Computed values

Within DFT (r2SCAN), an O atom (bonded to 1 In and 2 Ga; 3.66 Å from the defect) at interstitial H (charge -1; as a hydroxyl; nearest metals Ga at 2.4 Å, In at 2.5 Å, In at 2.6 Å, In at 2.8 Å and Ga at 3.0 Å) in amorphous InGaZnO4 of low density (4.75 g/cm³) (remark: such values missed their lab check; a learned potential made the glass; it may ionize in a larger cell; metals trap two of the electrons, and in HSE06 such forms are almost never as stable as charge +1) is found to have a ¹⁷O quadrupole coupling constant (C_Q) of 5.23 MHz and a quadrupolar asymmetry of 0.62.